Simulation summary

Compound, Case, Method, Remark, C_Q(¹⁷O) [MHz], Electric field gradient asymmetry parameter
amorphous InGaZnO4, "O atom (bonded to 1 In, 1 Ga and 2 Zn at 1.98 to 2.28 Å), quenched structure 2, no defects", r2SCAN, such values missed their lab check; a learned potential made the glass, -2.79, 0.32